Simulation summary

r2SCAN ΔSCF on r2SCAN+rVV10 geometries gives a surface Ni atom (bonded to 6 Al and 3 Ni, and to O of the adsorbate; 0.2 Å below the adsorbate-free surface's top heavy atom; one of 2 alike) beside intact adsorbed O3 on NiAl(110) (clean surface) (coverage 1.08 per nm²) (remark: its lab check passed, but had no case like this; at best metastable, as a reacted form is lower) a Ni 2p3/2 binding energy (referenced to the Fermi level, calibrated to one measured line) of 852.48 eV, a Ni 2p3/2 BE shift from the substrate signal of -0.39 eV, an initial-state part of BE(Ni 2p3/2) − BE(substrate Ni 2p3/2) of -0.31 eV and a final-state component of the Ni 2p3/2 CLS (referenced to the substrate line) of -0.08 eV. PBEsol ΔSCF on r2SCAN+rVV10 geometries predicts that a surface Ni atom (bonded to 5 Si, and to C and Al of the adsorbate; 0.2 Å above the adsorbate-free surface's top heavy atom) beside intact adsorbed AlMe3 on bare NiSi (010) substrate (Pnma axes, b < a, c) (coverage 0.89 per nm²) (remark: its lab check passed, but had no case like this; the thin slab distorts; the surface is metastable, as it has a lower form; its calibration, in a metal, may not carry over; at best metastable, as a reacted form is lower) has a Ni 2p3/2 binding energy (referenced to the Fermi level, calibrated to one measured line) of 852.98 eV.